Within HSE, SrGa2O4 [Fd-3m] is found to have a bulk modulus B<sub>0</sub> of 155 GPa.
Within GGA-PBEsol, trigonal Cd<sub>2</sub>MgSSe<sub>2</sub> [No. 156] is found to have a bulk modulus B<sub>0</sub> of 73 GPa.